Computed values

According to r²SCAN, cubic ZrAuZn2 (Fm-3m, cubic) has a volume of 16.4 Å³ per atom.
At the r²SCAN level, tetragonal Mg3Ag4 (I4/mmm, tetragonal) shows a bulk modulus of 74 GPa.
At the RPBE level, a (201) slab of orthorhombic Ag4ZnGa (Pnma, orthorhombic) shows a surface energy of 0.63 J/m².
At the r2SCAN+rVV10 level, triclinic In31TiTe16S32 (P1, triclinic) shows a bulk modulus of 20 GPa.